{"formula": "solid Nb(dmamp)2(NtBu)Cl", "case": "hypothetical P21/c molecular crystal with 4 formula units in the primitive cell, packing taken from the Ta analog", "xc": "rev-vdW-DF2", "density [g/cm³]": 1.345, "unique-axis lattice constant [angstrom]": 13.093}
{"formula": "layered hexagonal AlN doped with 41.7 cat% Er, held flat", "case": "σ = 0, single SQS configuration, Al28Er20N48", "xc": "DFT (LDA)", "remark": "not checked against measurements", "E − Ewz [meV per formula unit]": 121.4}